Computed values

Task: estimate the DFT (PBEsol) result for LuGaF6 [R-3, no. 148].
Answer: me* 0.55 m_0

Task: estimate the r2SCAN+D3(BJ) result for PdSe2Br6 [P-1, no. 2].
Answer: me* 1.39 m_0

Q: What does HSE06 hybrid DFT give for B5AlN4P2 [R3, no. 146] (+0.5% biaxial strain in the (0001) plane)?
A: The me* is 0.70 m_0.

Q: What does N12 give for C2N2O [Pbca, no. 61]?
A: The me* is 0.93 m_0.

Task: estimate the DFT (PBEsol) result for Lu2S3 [Pnma] (-2% uniaxial strain along [001]).
Answer: me* 0.38 m_0

Task: estimate the HSE06 hybrid DFT result for CdZn6Se7 [R3m, no. 160] (+0.75% biaxial strain in the (0001) plane).
Answer: me* 0.13 m_0

Q: What does TASK give for Pb2ScBiO6 [Fm-3m] (on the lattice of Pb2ScNbO6)?
A: The me* is 0.44 m_0.

Q: What does MVS give for Cs2Ag3I2Br3 [C2/m, no. 12]?
A: The me* is 0.36 m_0.

Q: What does MS1 give for Sr3Bi2 [R-3c, no. 167]?
A: The me* is 0.13 m_0.

Q: What does DFT (PBEsol) give for K2TeO4 [I4/mmm, no. 139]?
A: The me* is 0.64 m_0.

Task: estimate the DFT (PBEsol) result for KTlInF7 [Imma, no. 74] (Imm2 order with 0% unlike pairs).
Answer: me* 0.48 m_0

Task: estimate the rev-vdW-DF2 result for demicheleite-(Br) (BiSBr) [Pnma, no. 62] (+3.6% biaxial strain in the (010) plane).
Answer: me* 0.38 m_0

Task: estimate the MS-PBEl result for Al8C2S7O [Cm] (-1.5% biaxial strain in the (010) plane).
Answer: me* 0.35 m_0

Task: estimate the mBEEF result for CS2 [Cmce] (at 3 GPa).
Answer: me* 1.01 m_0

Task: estimate the r2SCAN+D3(BJ) result for montroydite (HgO).
Answer: me* 1.17 m_0

Task: estimate the TASK result for Cs3SO4H [P-43m, no. 215] (+2% uniaxial strain along [111]).
Answer: me* 0.61 m_0